First-principles data

r2SCAN meta-GGA predicts that FeNi6Al (P4/mmm) has a total magnetic moment per atom of 0.79 μB/atom.